Computed values

compound & space group & system & theory & remark & result \\
\hline
HfZrO4 & Pc & Si on Hf's site next to a vacancy of O, an ordered alloy & HSE06 & - & binding energy for Fermi level at the host's own trapped hole's level (energy released on pairing) 0.69 eV; binding energy for E_F at midgap (energy released on pairing) 1.37 eV; binding energy for neutral pair from neutral constituents (energy released on pairing) 0.70 eV \\
monoclinic gallium oxide & - & N–Cl defect pair (N_O–Cl_O) & r2SCAN & - & binding energy for Cl_O• + N_O• -> (Cl_O–N_O)•• (energy released on pairing) -0.27 eV; binding energy for Cl_O• + N_O× -> (Cl_O–N_O)• (energy released on pairing) 0.05 eV; binding energy for Cl_O• + N_O′ -> (Cl_O–N_O)× (energy released on pairing) 0.68 eV \\
ferroelectric orthorhombic hafnium oxide & - & vacancy–F defect pair (V_Hf–F_O) & PBE0 & F_O–v_Hf(+1) can rearrange into a lower defect; the host may rearrange around F_O–v_Hf(+1); F_O–v_Hf can rearrange into a lower defect; v_Hf(0) can rearrange into a lower defect; the host may rearrange around v_Hf(0); v_Hf can rearrange into a lower defect & binding energy for F_O• + V_Hf× -> (F_O–V_Hf)• (energy released on pairing) 0.60 eV \\
monoclinic ZrO2 & P21/c & Ge on Zr's site next to N on O's site & PBE0 & Ge_Zr–N_O(+5) has rearranged away from the named sites & binding energy for Ge_Zr× + N_O••••• -> (Ge_Zr–N_O)••••• (energy released on pairing) 1.61 eV \\
alpha-alumina & - & Ti–F defect pair (Ti_Al–F_O) & r2SCAN & - & binding energy for F_O• + Ti_Al• -> (F_O–Ti_Al)•• (energy released on pairing) -0.50 eV; binding energy for F_O• + Ti_Al× -> (F_O–Ti_Al)• (energy released on pairing) 0.10 eV; binding energy for F_O• + Ti_Al′ -> (F_O–Ti_Al)× (energy released on pairing) 0.88 eV; binding energy for F_O′ + Ti_Al′ -> (F_O–Ti_Al)′′ (energy released on pairing) 1.04 eV \\
4H-SiC & P63mc & B on Si's site next to interstitial O & HSE06 & B_Si–O_i can rearrange into a lower defect & binding energy for E_F at midgap (energy released on pairing) 1.15 eV; binding energy for E_F at the CBM (energy released on pairing) -0.14 eV; binding energy for neutral pair from neutral constituents (energy released on pairing) 1.87 eV \\
alpha-quartz silica & P3₂21, No. 154 & F–Sn defect pair (Fᵢ–Sn_Si) & r2SCAN & Sn_Si–F_i can rearrange into a lower defect; F_i can rearrange into a lower defect & binding energy for Sn_Si× + Fᵢ× -> (Sn_Si–Fᵢ)× (energy released on pairing) 0.59 eV \\
hexagonal gallium nitride & - & vacancy–Li defect pair (V_N–Li_Ga) & HSE06 & - & binding energy for Li_Ga× + V_N• -> (Li_Ga–V_N)• (energy released on pairing) 2.78 eV; binding energy for Li_Ga′′ + V_N• -> (Li_Ga–V_N)′ (energy released on pairing) 1.97 eV \\